Simulation summary

the study of a defect (r2SCAN+rVV10, against HSE06's band edges) run on ordered InI0.5Br0.5 (Amm2), H interstitial defect finished: defect formation enthalpy at mid-gap E_F under the growth conditions most favourable to the defect = 1.58 eV
the study of a defect (r2SCAN+rVV10, against HSE06's band edges) run on ordered In0.5Al0.5N (I-42d), Zr atom occupying an Al lattice site finished: defect formation enthalpy at mid-gap E_F under the growth conditions most favourable to the defect = 0.11 eV
the study of a defect (r2SCAN+rVV10, against HSE06's band edges) run on B2SeS (R3m), interstitial H finished: defect formation enthalpy at mid-gap E_F under the growth conditions most favourable to the defect = 2.46 eV
the study of a defect (r2SCAN, against HSE06's band edges) run on ZrSi2O6 (C2/c), N atom occupying an O lattice site finished: defect formation enthalpy at mid-gap E_F under the growth conditions most favourable to the defect = 1.80 eV
the study of a defect (r2SCAN, against HSE06's band edges) run on BeSi2CN2 (I-4m2), vanadium atom occupying a Be lattice site finished: defect formation enthalpy at mid-gap E_F under the growth conditions most favourable to the defect = 1.66 eV
the study of a defect (r2SCAN+rVV10, against HSE06's band edges, with one trapped carrier's self-interaction removed) run on Cs2PdTe2 (Pmmn), H interstitial defect finished: defect formation enthalpy at mid-gap E_F under the growth conditions most favourable to the defect = 1.56 eV
the study of a defect (r2SCAN+rVV10, against HSE06's band edges) run on Zn2SnSiAs4 (I-4), H interstitial defect finished: defect formation enthalpy at mid-gap E_F under the growth conditions most favourable to the defect = 1.82 eV
the study of a defect (r2SCAN+rVV10, against HSE06's band edges) run on In6AsP5 (P3m1), interstitial H finished: defect formation enthalpy at mid-gap E_F under the growth conditions most favourable to the defect = 1.70 eV